As measured, unstrained Ti3Co (phase not stated) has a band gap of 0 eV (a metal, no gap). Ti3Co (space group Immm) (+4.5% shear strain between [100] and [001]) was studied in HSE06 hybrid DFT, where its calculated electronic band gap equals 0.00 eV.